Simulation summary

1. lithium titanium silicate (space group Pmn21, #31): DFT (r2SCAN) (remark: without LO-TO splitting) highest-frequency Γ mode without LO–TO splitting 1007 cm⁻¹